Computed values

Formula & Case & Functional & Remark & Result \\
\hline
Ge(110) surface covered with adsorbed hydrogen & reaction Ga(CH3)3(g) + H* → Ga(CH3)2* + CH4(g) (exchange with a surface group; the two bonds swap partners) at a surface Ge atom, surface cell area 1.36 nm² & transition-state theory on HSE06-D3(BJ)//r2SCAN+rVV10 & not checked against measurements & log10 of the rate of crossing the barrier in s⁻¹ (from the gas at 1 Torr, per free site, 300 °C) -5.8; log10 of the rate of crossing the barrier in s⁻¹ (from the gas at 1 Torr, per free site, 400 °C) -4.9; log10 of the rate of crossing the barrier in s⁻¹ (from the gas at 1 Torr, per free site, 500 °C) -4.2; log10 of the rate constant of crossing the barrier in s⁻¹ (from the adsorbed state, 300 °C) 2.2; log10 of the rate constant of crossing the barrier in s⁻¹ (from the adsorbed state, 400 °C) 3.7; log10 of the rate constant of crossing the barrier in s⁻¹ (from the adsorbed state, 500 °C) 4.7 \\
h-La$_2$O$_3$(0001), bare & etch step CHF3(g) → CHF2 (on 1 La and 1 O) + F (on 3 La), with the surface's La-O formed (CHF3 breaking its C-F bond), 1.20 nm² supercell & transition-state theory on RPBE//r2SCAN+rVV10 & not checked against measurements; a lower path may exist & log10 of the rate of crossing the barrier in s⁻¹ (from the gas at 1 Torr, per free site, 25 °C) -39.9; log10 of the rate of crossing the barrier in s⁻¹ (from the gas at 1 Torr, per free site, 250 °C) -22.0; log10 of the rate of crossing the barrier in s⁻¹ (from the gas at 1 Torr, per free site, 600 °C) -12.3 \\